- ScTiCo₂ in Fm3̄m, no. 225: r2SCAN meta-GGA volume 14 Å³/atom